Calculated properties

CaTiF5 (C2/c, monoclinic) was studied in PBEsol+DMFT, where its max. long-lived d moment (PM state) equals 0.983 μB and its maximum instantaneous local moment of a d shell equals 1.216 μB.
Within PBEsol+DMFT, CuNiPt2 (P-1, triclinic) is found to have a max. long-lived d moment (PM state) of 0.357 μB, a maximum instantaneous local moment of a d shell of 1.058 μB and a quasiparticle mass enhancement of 1.482.
MoPtPdCu (F-43m, cubic) (in the CoPtPdCu lattice) was studied in PBEsol+DMFT, where its max. long-lived d moment (PM state) equals 0.343 μB, its maximum instantaneous local moment of a d shell equals 1.825 μB and its quasiparticle mass enhancement equals 1.174.
Within PBEsol+DMFT, RuCrP2 (Pmc2_1, orthorhombic) is found to have a max. long-lived d moment (PM state) of 0.638 μB, a maximum instantaneous local moment of a d shell of 1.995 μB and a quasiparticle mass enhancement of 1.581.
rhombohedral BiFeO3 (R3c, rhombohedral) (-2% isotropic strain within the (11-20) plane) was studied in PBEsol+DMFT, where its max. long-lived d moment (PM state) equals 4.676 μB and its maximum instantaneous local moment of a d shell equals 4.705 μB.
Within PBEsol+DMFT, Cs2FeF5 (P4/mmm, tetragonal) is found to have a max. long-lived d moment (PM state) of 4.800 μB and a maximum instantaneous local moment of a d shell of 4.818 μB.
Within PBEsol+DMFT, RuGe (P6/mmm, hexagonal) (in the FeGe lattice) is found to have a max. long-lived d moment (PM state) of 0.271 μB, a maximum instantaneous local moment of a d shell of 1.478 μB and a quasiparticle mass enhancement of 1.292.
Within PBEsol+DMFT, Hf4Mo (R-3m, rhombohedral) is found to have a max. long-lived d moment (PM state) of 0.082 μB, a maximum instantaneous local moment of a d shell of 1.704 μB and a quasiparticle mass enhancement of 1.025.